formula & space group & case & method & result \\
\hline
4H-SiC & P63mc & P on Si's site next to interstitial C, 4H polytype, charge 0, Cs symmetry, local vibrational mode: the 3rd highest of 4, mostly of atoms other than the defect's C and P, in a phonon gap & DFT (r2SCAN) & squared amplitude of the normalised mass-weighted eigenvector on a nearby C atom (highest value among 3 such atoms) 0.21; mode kinetic energy fraction on the 2nd-largest contributor of 3 nearby C atoms 0.19; proportion of the vibrational mode's kinetic energy localised on one carbon atom 1.40 Å from the defect's carbon 0.15; mode kinetic energy fraction on the 3rd-largest contributor of 3 nearby C atoms 0.06; fraction of the mode's kinetic energy on a Si atom 1.99 Å from the defect's C atom 0.05; fraction of the mode's kinetic energy on a Si atom 2.24 Å from the defect's C atom 0.05 \\
monoclinic HfO$_{2}$ & #14 & $\mathrm{Ti_{Hf}}$-$\mathrm{Si_{Hf}}$ pair, charge 0, C1 symmetry, local vibrational mode: the highest of 2, mainly a stretch of O-Si & DFT (r2SCAN) & fraction of the mode's kinetic energy on one O atom 1.65 Å from the defect Si atom 0.73; fraction of the mode's kinetic energy localized on the defect's Si atom 0.16; fraction of the mode's kinetic energy on one O atom 1.72 Å from the defect Si atom 0.05 \\